DFT results

formula, space group, system, theory, result
Pd2Pb3, P63/mmc, -, PET-OMAD-S (machine-learned potential), volume 23.6 Å^3/atom
HfIn₂Nb₃, P1, biaxially strained by -3% in the (001) plane, SevenNet-l3i5 (machine-learned potential), elastic strain energy 16.74 meV atom⁻¹; average of the two in-plane principal stresses (tension taken as positive) -4.724 GPa
IrPTe, P21/c, -, GGA-PBEsol, mh* (harmonic average over directions) 0.351 m_0; Hill shear modulus 92.82 GPa; Young's modulus (Voigt–Reuss–Hill average) 233.6 GPa; Poisson's ratio (Voigt–Reuss–Hill average) 0.258; longitudinal wave velocity of the polycrystalline aggregate 5.277 km s⁻¹
PdPtV₆, Pm-3, -, GGA-PBEsol, density of electronic states g(E) within roughly 0.2 eV on either side of the Fermi level 1.470 states/eV per atom